Ge(110), with one F on each top Ge atom, etch step (*Ge)(*GeF)2GeF + HCl(g) → (*Ge)(*GeF)GeClF + *GeHF (HCl breaking the Ge-Ge chain bond), 1.36 nm² cell
functional: RPBE//r2SCAN+rVV10
remark: not checked against measurements
adsorption energy before reaction (negative if bound): 0.10 eV
reaction energy (from the separated reactants to the product): 1.27 eV

hydroxylated α-cristobalite SiO₂(101) with 4.9 single silanols per nm², reaction O-La(iPrCp)2* + O3 → O-La(iPrCp)(iPrCpO3)* (oxidant's insertion; following O-H* + La(iPrCp)3 → O-La(iPrCp)2* + iPrCpH; the grafted La is bonded to two O and two OH of the surface), 1.63 nm² cell
functional: HSE06-D3(BJ)//r2SCAN+rVV10
remark: not checked against measurements; an electron probably moves on adsorption; the reference surface relaxed to a lower form; the surface has already gained unpaired spins
adsorption energy before reaction (negative if bound): -0.64 eV

H-passivated Si(111), reaction SnH4(g) + H* → SnH3* + H2(g) (exchange with a surface group; the molecule's Sn atom gives one of its own H atoms to the leaving group, and takes the surface's) at a surface Si atom, 1.15 nm² cell
functional: HSE06-D3(BJ)//r2SCAN+rVV10 with a ωB97M-V cluster correction
remark: not checked against measurements
adsorption energy before reaction (negative if bound): -0.23 eV
reaction energy (from the separated reactants to the separated products): -0.52 eV
reaction energy (from the separated reactants to the adsorbed products, before desorption): -0.52 eV
desorption energy of the gaseous product: 0.00 eV

β-Si3N4(0001) with 6.0 NH2 and 6.0 NH per nm², etch step (*N)SiF3 + CHF3(g) → *N(CHF2) + SiF4(g) (CHF3 breaking the last Si-N back bond; once the site has reacted with 2 HF), 1.50 nm² cell
functional: RPBE//r2SCAN+rVV10
remark: not checked against measurements
adsorption energy before reaction (negative if bound): 0.17 eV
reaction energy (from the separated reactants to the separated products): -0.54 eV
reaction energy (from the separated reactants to the separated products, at the best site found): -0.69 eV
reaction energy (from the separated reactants to the adsorbed products, before desorption): -0.22 eV